DFT results

Formula & Case & Functional & Remark & Result \\
\hline
bare W(110) surface & reaction HfCl4 → HfCl3* + Cl* at a full inhibitor layer of pinacolborane (bound by HBpin → BC6H12O2* + ½ H2; 2.7 per nm²), simulation cell cross-section 1.48 nm² & optB88-vdW//r²SCAN+rVV10 & not checked against measurements; the inhibitors move aside, over an unknown barrier & energy change of reaction from isolated reactants to adsorbed products -0.24 eV \\
bare Ru(0001) surface & reaction [C6H5O]* + Hf(NMe2)4 → NMe2* + [C6H5O]Hf(NMe2)3* (Hf(NMe2)4 = tetrakis(dimethylamido)hafnium) at a full inhibitor layer of phenol (bound by phenol → C6H5O* + ½ H2; 2.5 per nm²), simulation cell cross-section 1.57 nm² & optB88-vdW//r²SCAN+rVV10 & not checked against measurements & energy change of reaction from isolated reactants to adsorbed products -0.80 eV \\
amorphous SiO2 with a methylated surface, used as a model of SiOCH, having 2.8 Si-CH3 and 1.4 OH per square nanometer & reaction Co(CO)3(NO) → Co(CO)2(NO)* + CO at a full inhibitor layer of (dimethylamino)trimethylsilane (bound by SiMe3(NMe2) + H* → SiC3H9* + C2H7N; 0.7 per nm²), simulation cell cross-section 1.45 nm² & optB88-vdW//r²SCAN+rVV10 & not checked against measurements; one patch of a glass that a learned potential made; the slab may have a lower form & energy change of reaction from isolated reactants to adsorbed products 0.64 eV; ΔE_rxn (separated reactants → separated products) 0.87 eV \\
distorted cubic TaN(100), bare & reaction Mo(cht)(CO)3 → MoC10H8O3* (in which its C bonds to the surface's N; Mo(cht)(CO)3 = tricarbonyl(cycloheptatriene)molybdenum), simulation cell cross-section 1.54 nm² & RPBE//r²SCAN+rVV10 & not checked against measurements; a structure isn't fully relaxed; its electronic state is in doubt; the ideal slab's distortion is peculiar to this cell & reaction energy to the adsorbed products relative to the separated reactants (annealed surface) -0.85 eV \\
Mo native oxide, modeled as a-MoO3 with 4.1 OH/nm² & reaction Ru(tmm)(CO)3 → Ru(tmm)(CO)2* + CO (Ru(tmm)(CO)3 = tricarbonyl(trimethylenemethane)ruthenium) at a full inhibitor layer of pyridine (bound by pyridine → C5H4N* + H*; 2.0 per nm²), less one molecule per cell,, simulation cell cross-section 1.46 nm² & r²SCAN+rVV10 & not checked against measurements; one patch of a glass that a learned potential made & energy change of reaction from isolated reactants to adsorbed products 0.48 eV; ΔE_rxn (separated reactants → separated products) 0.78 eV \\
amorphous Si3N4 with 4.3 NH2 and 4.3 NH per 100 Å² of surface & reaction N-H* + Ru(EtCp)(NC4H4) → N-Ru(EtCp)* + pyrrole (Ru(EtCp)(NC4H4) = (ethylcyclopentadienyl)(pyrrolyl)ruthenium), simulation cell cross-section 1.16 nm² & optB88-vdW//r²SCAN+rVV10 & not checked against measurements; its edge-sharing tetrahedra may be unusually reactive; one patch of a glass that a learned potential made; the slab has a lower form & ΔE_r for non-interacting reactants going to non-interacting products, with the surface annealed 0.47 eV \\
amorphous Al2O3 with a surface F density of 7.2 nm⁻² & reaction F* + Hf(MeCp)2Me(OMe) → Me* + Hf(MeCp)2F(OMe) (Hf(MeCp)2Me(OMe) = methoxo(methyl)bis(methylcyclopentadienyl)hafnium), simulation cell cross-section 2.22 nm² & optB88-vdW//r²SCAN+rVV10 & not checked against measurements; one patch of a glass that a learned potential made; other bonds change too; the slab has a lower form & ΔE_rxn (separated reactants → separated products) -0.06 eV; by-product desorption energy 1.38 eV \\
amorphous HfO2 with 6.7 OH per nm² & reaction O-H* + Hf(NMe2)4 → O-Hf(NMe2)3* + HNMe2 (Hf(NMe2)4 = tetrakis(dimethylamido)hafnium) at a full inhibitor layer of CF3C2H4SH (bound by CF3C2H4SH + OH* → C3H4SF3* + H2O; 3.3 per nm²), 1.19 nm² cell & HSE06-D3(BJ)//r²SCAN+rVV10 & not checked against measurements; one patch of a glass that a learned potential made & energy change of reaction from isolated reactants to adsorbed products -0.26 eV \\
clean TiN(100) & reaction [C7H6O]* + Ru(tmm)(CO)3 → [C7H6O]Ru(tmm)(CO)2* + CO (Ru(tmm)(CO)3 = tricarbonyl(trimethylenemethane)ruthenium) at a full inhibitor layer of benzaldehyde (bound by benzaldehyde → benzaldehyde*; 2.2 per nm²), simulation cell cross-section 1.78 nm² & optB88-vdW//r²SCAN+rVV10 & not checked against measurements; its electronic state is in doubt; other bonds change too & energy change of reaction from isolated reactants to adsorbed products 0.48 eV \\
H-terminated Si(110) (one H per top-layer Si atom) & reaction Si-H* + Si3H8 → Si-SiH3* + SiH3(SiH3), simulation cell cross-section 1.25 nm² & r²SCAN+rVV10 & not checked against measurements & energy change of reaction from isolated reactants to adsorbed products -0.33 eV; ΔE_rxn (separated reactants → separated products) -0.14 eV; by-product desorption energy 0.19 eV \\
bare Mo(110) surface & reaction CHO2* + H2 → HCOOH + H* at a full inhibitor layer of HCOOH (bound by HCOOH → CHO2* + ½ H2; 7.2 per nm²), simulation cell cross-section 1.54 nm² & rev-vdW-DF2//r²SCAN+rVV10 & r2SCAN+rVV10 missed its lab check on layers' densities and losses & energy change of reaction from isolated reactants to adsorbed products 0.56 eV; ΔE_rxn (separated reactants → separated products) 1.64 eV; by-product desorption energy 1.08 eV \\
bare Pt(111) surface & reaction Hf(OiPr)4 → C12H27HfO4* + H* (by C-H scission; Hf(OiPr)4 = tetraisopropoxohafnium), simulation cell cross-section 1.67 nm² & rev-vdW-DF2//r²SCAN+rVV10 & not checked against measurements; its electronic state is in doubt & reaction energy to the adsorbed products relative to the separated reactants (annealed surface) -2.42 eV \\
OH-covered Cu2O(100) (5.6 bridging OH per nm²), a model for native Cu oxide & reaction O-H* + MoO2(acac)2 → O-MoO2(acac)* + Hacac (MoO2(acac)2 = bis(acetylacetonato)dioxomolybdenum), simulation cell cross-section 1.43 nm² & HSE06-D3(BJ)//r²SCAN+rVV10 & not checked against measurements & ΔE_rxn (separated reactants → separated products) -0.95 eV \\
NH2/OH/NH-terminated amorphous Si2N2O (1.7, 3.4 and 3.4 groups/nm², respectively) & reaction O-H* + Hf(MeCp)2Me(OMe) → O-Hf(MeCp)2(OMe)* + CH4 (Hf(MeCp)2Me(OMe) = methoxo(methyl)bis(methylcyclopentadienyl)hafnium), simulation cell cross-section 1.18 nm² & optB88-vdW//r²SCAN+rVV10 & not checked against measurements; its edge-sharing tetrahedra may be unusually reactive; one patch of a glass that a learned potential made; the slab has a lower form & energy change of reaction from isolated reactants to adsorbed products -2.68 eV; ΔE_rxn (separated reactants → separated products) -2.41 eV; ΔE_r for non-interacting reactants going to non-interacting products, with the surface annealed -2.61 eV; by-product desorption energy 0.27 eV \\
amorphous WO3 with 4.1 OH per nm² (a model of tungsten's native oxide) & reaction O-H* + Hf(NMe2)4 → O-Hf(NMe2)3* + HNMe2 (Hf(NMe2)4 = tetrakis(dimethylamido)hafnium) at a full inhibitor layer of 3-hexyne (bound by hexyne + H* → C6H11*; 2.7 per nm²), 1.46 nm² cell & optB88-vdW//r²SCAN+rVV10 & not checked against measurements; a surface atom is drawn up, over an unknown barrier; may be too low, as electrons probably enter the slab's coarsely sampled conduction band; one patch of a glass that a learned potential made & energy change of reaction from isolated reactants to adsorbed products 0.54 eV; ΔE_rxn (separated reactants → separated products) -0.07 eV \\
amorphous TiO2 with 4.1 OH/nm² & reaction [C5H7O2]* + TiCl4 → Cl* + [C5H7O2]TiCl3* at a full inhibitor layer of acetylacetone (enol) (bound by Hacac + OH* → C5H7O2* + H2O; 2.0 per nm²), less one molecule per cell,, simulation cell cross-section 1.46 nm² & r²SCAN+rVV10 & not checked against measurements; one patch of a glass that a learned potential made & energy change of reaction from isolated reactants to adsorbed products -0.36 eV \\
AlN(0001), with NH2 on three in four of the top Al atoms and NH3 on the rest, carrying the product of N-H* + RuCp2 → N-Ru(C5H5)* + CpH & reaction Ru(C5H5)* + H2 → RuH* + CpH, simulation cell cross-section 1.00 nm² & optB88-vdW//r²SCAN+rVV10 & not checked against measurements; a structure isn't fully relaxed; the polar slab has an unscreened field; the reference surface relaxed to a lower form & ΔE_rxn (separated reactants → separated products) 3.25 eV; by-product desorption energy 2.26 eV \\
bare C54-TiSi2(001) & reaction Hf(MeCp)2Me(OMe) → C14H19HfO* + H* (by C-H scission; Hf(MeCp)2Me(OMe) = methoxo(methyl)bis(methylcyclopentadienyl)hafnium), 1.57 nm² cell & optB88-vdW//r²SCAN+rVV10 & not checked against measurements; the slab has a lower form & energy change of reaction from isolated reactants to adsorbed products -1.99 eV \\
hydroxylated monoclinic ZrO2(-111), with 4.5 bridging OH per nm², carrying the product of O-H* + Ru(EtCp)(dmpd) → O-Ru(EtCp)* + Hdmpd & reaction Ru(EtCp)* + H2 → RuH(EtCp)* + H* (with that H on an atom that held the fragment), simulation cell cross-section 1.33 nm² & ωB97M-V//r²SCAN+rVV10 & not checked against measurements; the reference surface relaxed to a lower form; the surface rearranged as it relaxed & energy change of reaction from isolated reactants to adsorbed products -1.02 eV \\
bare Cu(111) surface & reaction [C4H9S]* + Cu(hfac)2 → hfac* + [C4H9S]Cu(hfac)* (Cu(hfac)2 = bis(hexafluoroacetylacetonato)copper) at a full inhibitor layer of butanethiol (bound by BuSH → C4H9S* + ½ H2; 6.1 per nm²), simulation cell cross-section 1.48 nm² & optB88-vdW//r²SCAN+rVV10 & not checked against measurements; a product has no bond to the surface, and might desorb; a surface atom is drawn up, over an unknown barrier & energy change of reaction from isolated reactants to adsorbed products -0.45 eV; ΔE_rxn (separated reactants → separated products) 2.69 eV \\